Simulation summary

PaBa2CsS5 (space group #71) / r2SCAN+rVV10 / number of 5p electrons per cesium atom in filled states: 6.0 / centre of gravity of the occupied Cs 5p states with respect to the top of the valence band: -7.74 eV / number of 5p electrons per barium atom in filled states: 6.0 / centre of gravity of the occupied Ba 5p states with respect to the top of the valence band: -12.18 eV / number of 6d electrons per protactinium atom in filled states: 2.9 / number of 5f electrons per protactinium atom in filled states: 1.7
ZnBaOSe (space group #186) / r²SCAN / number of 5p electrons per barium atom in filled states: 5.9 / centre of gravity of the occupied Ba 5p states with respect to the top of the valence band: -10.87 eV / number of 3d electrons per zinc atom in filled states: 10 / centre of gravity of the occupied Zn 3d states with respect to the top of the valence band: -5.58 eV / number of 2p electrons per oxygen atom in filled states: 5.4 / centre of gravity of the occupied O 2p states with respect to the top of the valence band: -1.38 eV
LuBa3B9O18 (space group #176) / r²SCAN / number of 2p electrons per boron atom in filled states: 1.1 / centre of gravity of the occupied B 2p states with respect to the top of the valence band: -4.85 eV / number of 2p electrons per oxygen atom in filled states: 5.0 / centre of gravity of the occupied O 2p states with respect to the top of the valence band: -2.77 eV
PuCs2Cl4F2 (space group #12) / r2SCAN+U / number of 5p electrons per cesium atom in filled states: 6.0 / centre of gravity of the occupied Cs 5p states with respect to the top of the valence band: -6.07 eV / number of 6d electrons per plutonium atom in filled states: 1.4 / centre of gravity of the occupied Pu 6d states with respect to the top of the valence band: -2.56 eV / number of 5f electrons per plutonium atom in filled states: 4.8 / centre of gravity of the occupied Pu 5f states with respect to the top of the valence band: -1.20 eV
C10H11ClN2OS (space group #2) / r2SCAN+rVV10 / number of 2p electrons per nitrogen atom in filled states: 3.7 / centre of gravity of the occupied N 2p states with respect to the top of the valence band: -6.25 eV / number of 3p electrons per sulfur atom in filled states: 4.4 / centre of gravity of the occupied S 3p states with respect to the top of the valence band: -1.23 eV / number of 3p electrons per chlorine atom in filled states: 5.2 / centre of gravity of the occupied Cl 3p states with respect to the top of the valence band: -2.73 eV
ScCoNi (space group Imma) / r²SCAN / number of 3d electrons per scandium atom in filled states: 2.0 / mean energy of the filled scandium 3d states measured from the Fermi level: -2.31 eV / number of 3d electrons per cobalt atom in filled states: 7.8 / mean energy of the filled cobalt 3d states measured from the Fermi level: -2.32 eV / number of 3d electrons per nickel atom in filled states: 8.8 / mean energy of the filled nickel 3d states measured from the Fermi level: -2.26 eV
Rh3HoSi2 (space group #191) / r²SCAN / number of 5d electrons per holmium atom in filled states: 2.0 / mean energy of the filled holmium 5d states measured from the Fermi level: -2.91 eV / number of 4d electrons per rhodium atom in filled states: 8.4 / mean energy of the filled rhodium 4d states measured from the Fermi level: -3.24 eV / number of 3p electrons per silicon atom in filled states: 2.7 / mean energy of the filled silicon 3p states measured from the Fermi level: -4.42 eV
C10H4Cl4O2 (space group #88) / r2SCAN+rVV10 / number of 3p electrons per chlorine atom in filled states: 5.0 / centre of gravity of the occupied Cl 3p states with respect to the top of the valence band: -2.84 eV
ScNa2Cs3F9 (space group #164) / r²SCAN / number of 5p electrons per cesium atom in filled states: 5.9 / mean energy of the filled cesium 5p states measured from the Fermi level: -4.27 eV / number of 3d electrons per scandium atom in filled states: 1.0 / mean energy of the filled scandium 3d states measured from the Fermi level: -1.73 eV / number of 2p electrons per fluorine atom in filled states: 5.7 / mean energy of the filled fluorine 2p states measured from the Fermi level: -1.04 eV
InNi9Sb2 (space group #123) / r²SCAN / number of 5s electrons per antimony atom in filled states: 1.6 / mean energy of the filled antimony 5s states measured from the Fermi level: -11.03 eV / number of 5p electrons per antimony atom in filled states: 3.5 / mean energy of the filled antimony 5p states measured from the Fermi level: -5.51 eV
D019 AlLa3 / r²SCAN / number of 5d electrons per lanthanum atom in filled states: 2.3 / mean energy of the filled lanthanum 5d states measured from the Fermi level: -1.18 eV / number of 4f electrons per lanthanum atom in filled states: 0.1 / mean energy of the filled lanthanum 4f states measured from the Fermi level: -0.82 eV / number of 3p electrons per aluminum atom in filled states: 2.0 / mean energy of the filled aluminum 3p states measured from the Fermi level: -1.34 eV
InAuNb2 (space group #139) / r²SCAN / number of 5p electrons per indium atom in filled states: 2.4 / mean energy of the filled indium 5p states measured from the Fermi level: -3.09 eV
InRu2Sc (space group #123) / r²SCAN / number of 5p electrons per indium atom in filled states: 2.2 / mean energy of the filled indium 5p states measured from the Fermi level: -2.92 eV
Co4MgLa8 (space group #12) / r²SCAN / number of 5d electrons per lanthanum atom in filled states: 2.3 / mean energy of the filled lanthanum 5d states measured from the Fermi level: -1.66 eV / number of 4f electrons per lanthanum atom in filled states: 0.2 / mean energy of the filled lanthanum 4f states measured from the Fermi level: -1.44 eV / number of 3d electrons per cobalt atom in filled states: 8.0 / mean energy of the filled cobalt 3d states measured from the Fermi level: -1.71 eV
AuY5Sb2 (space group #62) / r2SCAN+rVV10 / number of 4d electrons per yttrium atom in filled states: 2.1 / mean energy of the filled yttrium 4d states measured from the Fermi level: -2.03 eV / number of 5d electrons per gold atom in filled states: 9.4 / mean energy of the filled gold 5d states measured from the Fermi level: -5.37 eV / number of 5s electrons per antimony atom in filled states: 1.5 / mean energy of the filled antimony 5s states measured from the Fermi level: -9.95 eV
Cu3Gd2TlS5 (space group #63) / r²SCAN / number of 6s electrons per thallium atom in filled states: 1.9 / centre of gravity of the occupied Tl 6s states with respect to the top of the valence band: -4.81 eV / number of 6p electrons per thallium atom in filled states: 0.9 / number of 5d electrons per gadolinium atom in filled states: 2.0 / number of 4f electrons per gadolinium atom in filled states: 7.1 / centre of gravity of the occupied Gd 4f states with respect to the top of the valence band: -4.75 eV
In5FeSc (space group #123) / r²SCAN / number of 5p electrons per indium atom in filled states: 2.1 / mean energy of the filled indium 5p states measured from the Fermi level: -3.50 eV
Fe4ZrYSi4 (space group #123) / r²SCAN / number of 3p electrons per silicon atom in filled states: 3.2 / mean energy of the filled silicon 3p states measured from the Fermi level: -3.85 eV
CsKVS3 (space group C2/m) / r2SCAN+rVV10 / number of 5p electrons per cesium atom in filled states: 6.0 / centre of gravity of the occupied Cs 5p states with respect to the top of the valence band: -8.60 eV / number of 3p electrons per potassium atom in filled states: 6.0 / centre of gravity of the occupied K 3p states with respect to the top of the valence band: -14.06 eV / number of 3d electrons per vanadium atom in filled states: 3.8 / centre of gravity of the occupied V 3d states with respect to the top of the valence band: -2.71 eV
Mn2Y3N6 (space group #139) / r²SCAN / number of 4d electrons per yttrium atom in filled states: 1.4 / mean energy of the filled yttrium 4d states measured from the Fermi level: -3.19 eV / number of 3d electrons per manganese atom in filled states: 5.1 / mean energy of the filled manganese 3d states measured from the Fermi level: -3.59 eV / number of 2p electrons per nitrogen atom in filled states: 4.1 / mean energy of the filled nitrogen 2p states measured from the Fermi level: -3.27 eV
ZnLaSbO (space group #129) / r²SCAN / number of 5s electrons per antimony atom in filled states: 1.7 / centre of gravity of the occupied Sb 5s states with respect to the top of the valence band: -9.54 eV / number of 5p electrons per antimony atom in filled states: 4.4 / centre of gravity of the occupied Sb 5p states with respect to the top of the valence band: -2.70 eV / number of 2p electrons per oxygen atom in filled states: 4.7 / centre of gravity of the occupied O 2p states with respect to the top of the valence band: -4.34 eV
CdSn4P6O24 (space group #148) / r²SCAN / number of 4d electrons per cadmium atom in filled states: 10 / centre of gravity of the occupied Cd 4d states with respect to the top of the valence band: -6.61 eV / number of 5s electrons per tin atom in filled states: 0.6 / centre of gravity of the occupied Sn 5s states with respect to the top of the valence band: -8.17 eV / number of 5p electrons per tin atom in filled states: 0.9 / centre of gravity of the occupied Sn 5p states with respect to the top of the valence band: -5.56 eV
Ga2Co4Zr3 (space group #12) / r²SCAN / number of 4d electrons per zirconium atom in filled states: 3.1 / mean energy of the filled zirconium 4d states measured from the Fermi level: -2.27 eV / number of 3d electrons per cobalt atom in filled states: 7.9 / mean energy of the filled cobalt 3d states measured from the Fermi level: -2.18 eV / number of 4s electrons per gallium atom in filled states: 1.2 / mean energy of the filled gallium 4s states measured from the Fermi level: -7.46 eV
Sn3Ta12As (space group #47) / r²SCAN / number of 5d electrons per tantalum atom in filled states: 4.1 / mean energy of the filled tantalum 5d states measured from the Fermi level: -1.96 eV / number of 5s electrons per tin atom in filled states: 1.2 / mean energy of the filled tin 5s states measured from the Fermi level: -8.69 eV / number of 5p electrons per tin atom in filled states: 3.0 / mean energy of the filled tin 5p states measured from the Fermi level: -3.63 eV